DFT results

## amorphous InGaZnO4 with a low mass density of 5.24 g cm⁻³, Zn atom (bonded to 3 O at 1.87 to 1.94 Å), defect-free, quenched sample 6
LAK on r2SCAN geometries results
remark: such values missed their lab check; a learned potential made the glass
electric quadrupole interaction constant C_Q(⁶⁷Zn): 47.9 MHz

## amorphous mixed oxide of indium, gallium and zinc in the atomic proportions 4:1:1, Zn atom (bonded to 4 O; to 5 O without the defect; 2.49 Å from the defect) at an O vacancy (charge +2; the missing O was bonded to 1 In, 1 Ga and 2 Zn; nearest metals In at 2.3 Å, Zn at 2.4 Å, Zn at 2.5 Å, Ga at 3.1 Å and Zn at 3.2 Å)
LAK on r2SCAN geometries results
remark: such values missed their lab check; a learned potential made the glass; includes a lasting rearrangement of the glass
electric quadrupole interaction constant C_Q(⁶⁷Zn): -18.6 MHz